{"compound": "PaS3", "space_group": "P21/m", "method": "r²SCAN+rVV10", "DOS at E_F [per eV per atom]": 0.22}
{"compound": "La2YAs3 (lanthanum yttrium arsenide)", "space_group": "I4/mmm", "method": "r²SCAN+rVV10", "DOS at E_F [per eV per atom]": 0.044}
{"compound": "Sc12AgIn3", "space_group": "P4/mmm", "method": "r2SCAN", "DOS at E_F [per eV per atom]": 0.80}
{"compound": "L21 Ni2MgSb", "method": "r2SCAN", "DOS at E_F [per eV per atom]": 0.39}
{"compound": "SrHg3", "space_group": "P63/mmc", "method": "r2SCAN", "DOS at E_F [per eV per atom]": 0.51}
{"compound": "AgTe2Se", "space_group": "I4mm", "method": "r²SCAN+rVV10", "DOS at E_F [per eV per atom]": 0.28}
{"compound": "intermetallic Fe2Ni2Ir", "space_group": "C2/m", "method": "r2SCAN", "DOS at E_F [per eV per atom]": 0.56}
{"compound": "La14Ru3Pt6", "space_group": "P3m1", "method": "r2SCAN", "DOS at E_F [per eV per atom]": 0.89}
{"compound": "YRh4O8", "space_group": "R-3m", "method": "r2SCAN", "DOS at E_F [per eV per atom]": 0.083}
{"compound": "intermetallic BaAu2Al4", "space_group": "Pnma", "method": "r2SCAN", "DOS at E_F [per eV per atom]": 0.30}
{"compound": "intermetallic Pd2PtBi2", "space_group": "R-3m", "method": "r2SCAN", "DOS at E_F [per eV per atom]": 0.42}
{"compound": "Zr3NiBi", "space_group": "P21/m", "method": "r2SCAN", "DOS at E_F [per eV per atom]": 0.60}
{"compound": "Rb(NH3)2Se", "space_group": "C2/c", "method": "r²SCAN+rVV10", "DOS at E_F [per eV per atom]": 0.009}
{"compound": "YP2O7", "space_group": "Pa-3", "method": "r2SCAN", "DOS at E_F [per eV per atom]": 0.56}
{"compound": "LaRhGa6", "space_group": "P4/mmm", "method": "r2SCAN", "DOS at E_F [per eV per atom]": 0.31}
{"compound": "Cs4NaCr3Br12", "space_group": "Im-3m", "method": "r²SCAN+U+rVV10", "DOS at E_F [per eV per atom]": 0.076}